At the r²SCAN level, C3H8ON2 in Fdd2, orthorhombic shows a refractive indices for light polarised (along a) of 1.553, a refractive indices for light polarised (along b) of 1.491 and a refractive indices for light polarised (along c) of 1.557.

At the r²SCAN level, BaAgB3S6 in Cc, monoclinic shows a refractive indices for light polarised (at θ = 15° from z and φ = 180° from x) of 1.844, a refractive indices for light polarised (along b) of 2.255 and a refractive indices for light polarised (at θ = 75° from z and φ = 0° from x) of 2.274.

According to r²SCAN, Zn3Al2SeS5 in R3, rhombohedral has a refractive indices for light polarised (across c) of 2.247 and a refractive indices for light polarised (along c) of 2.259.

According to r²SCAN, RuAsP in Pmn2_1, orthorhombic has a refractive indices for light polarised (along a) of 4.022, a refractive indices for light polarised (along b) of 4.606 and a refractive indices for light polarised (along c) of 4.366.

At the r²SCAN level, SrLaMgTaO6 in Pc, monoclinic shows a refractive indices for light polarised (at θ = 21° from z and φ = 180° from x) of 2.033, a refractive indices for light polarised (along b) of 2.036 and a refractive indices for light polarised (at θ = 69° from z and φ = 0° from x) of 2.057.

According to r2SCAN and r2SCAN+rVV10, InAsS3 in Cmc2_1, orthorhombic has a refractive indices for light polarised (along a) of 3.420, a refractive indices for light polarised (along b) of 2.558 and a refractive indices for light polarised (along c) of 3.028.

According to r²SCAN, BeCN2 in Cm, monoclinic has a refractive indices for light polarised (at θ = 75° from z and φ = 0° from x) of 1.638, a refractive indices for light polarised (at θ = 15° from z and φ = 180° from x) of 2.127 and a refractive indices for light polarised (along b) of 2.247.

At the r²SCAN level, Zn2SiS4 in I-42m shows a refractive indices for light polarised (across c) of 2.257 and a refractive indices for light polarised (along c) of 2.277.

According to r²SCAN, Cu2ZnSiSe2S2 in C2 has a refractive indices for light polarised (at θ = 36° from z and φ = 180° from x) of 2.701, a refractive indices for light polarised (along b) of 2.704 and a refractive indices for light polarised (at θ = 54° from z and φ = 0° from x) of 2.795.

At the r2SCAN and r2SCAN+rVV10 level, Ba3Sr3As4P2 in P-62m shows a refractive indices for light polarised (across c) of 2.496 and a refractive indices for light polarised (along c) of 2.983.

At the r²SCAN level, orthorhombic ZnSiN2 in Pna21 shows a refractive indices for light polarised (along a) of 2.167, a refractive indices for light polarised (along b) of 2.196 and a refractive indices for light polarised (along c) of 2.207. As measured, ZnSiN2 (Pna21) has a refractive index of 2.179 (film, at 676.4 nm, in the basal plane, TE min guided mode, assumed to be n_x) and a refractive index of 2.205 (film, at 676.4 nm, along c, TE max guided mode, assumed to be n_z).

At the r²SCAN level, Cd3BeO4 in Pmn2_1, orthorhombic shows a refractive indices for light polarised (along a) of 2.226, a refractive indices for light polarised (along b) of 2.218 and a refractive indices for light polarised (along c) of 2.224.